Simulation summary

## CoPd2 in Immm, #71, (001)-plane biaxial strain: +1.5%
MEAM (force field) results
average volume per atom: 14 Å^3/atom

## Ag2IrBr6 in R-3, #148, at the lattice parameters of Ag2IrCl6
r²SCAN+D3(BJ) results
single-crystal elastic constant C33: 79.58 GPa
single-crystal elastic constant C44: 23.50 GPa
Hill-averaged Poisson ratio: 0.387

## AlSCl in R3m
HSE06+D3 results
single-crystal elastic constant C33: 19.98 GPa
single-crystal elastic constant C44: 3.31 GPa
Hill-averaged Poisson ratio: 0.267

## BiScCl6 in R-3, #148
PET-OMat-S+D3(BJ) (machine-learned potential) results
remark: without LO-TO splitting
ω_max(Γ): 302 cm^-1